Calculated properties

compound  system  functional  nearest Cu neighbour distance from the Zr solute [Å]  q_Bader of the Zr solute [e]  Voronoi cell volume of the Zr solute [Å^3]
Zr dopant in an asymmetrical Σ9 [1-10] (111)/(-1-15) tilt grain boundary of FCC Cu  most stable site, one solute atom per 1.00 nm²  r²SCAN  2.59  1.56  14.1